crystal	system	functional	remark	ΔΦ_B,n (> 0 when the effective work function increases) [eV]
substitutional Al_Hf in the a-HfO₂-based stack between TaN(001) electrodes, O excess 4.8 nm⁻²	d = 2.7 Å from the electrode's outermost plane, interface 1, 1 N + 6 O coordination, 8.0×10¹³ cm^-2	HSE06	one site in one model; includes a wider rearrangement of the stack; only its sign was checked against measurements	0.10
substitutional silicon on the zirconium site in an orthorhombic Hf₀.₅Zr₀.₅O₂ capacitor with TiN(111) top and bottom electrodes	interface 1, 2.1 Å from the electrode's outer plane, site bound to 6 O, 6.3×10¹³ /cm²	HSE06	one site in one model; the defect moves or rebonds away from this site; includes another atom's leaving its site; includes a wider rearrangement of the stack; the oxide holds a little charge at the Fermi level; run without spin; only its sign was checked against measurements	0.10
O on N's site in a stack of amorphous HfO2 between TiN(001) electrodes	4.2 Å inside the electrode from interface 1, at a site bonded to 6 Ti, 8.6×10¹³ per cm²	LAK	one site in one model; only its sign was checked against measurements	0.00